First-principles data

CuPdIn (space group No. 12)
functional: DFT (LDA)
DOS within ~0.2 eV of EF: 0.386 states/eV per atom

ferroelectric orthorhombic hafnium oxide, -4.5% uniaxial strain along [001]
functional: DFT (PBEsol)
strain energy: 23.13 meV per atom
axial stress under uniaxial loading (tensile positive): -14.04 GPa

SrSn₄Se₂S₃ (space group No. 44)
functional: HISS+SOC
remark: doubtful: the cell and its end members may not have kept one structure
alloy formation enthalpy from the Immm parent compounds SrSn₄Se₅ and SrSn₄S₅: 4.619 meV per atom

Ti₂Ag (space group No. 139), -1% uniaxial strain along [100]
functional: DFT (r2SCAN)
remark: without LO-TO splitting
highest optical phonon frequency at Γ: 295 cm^-1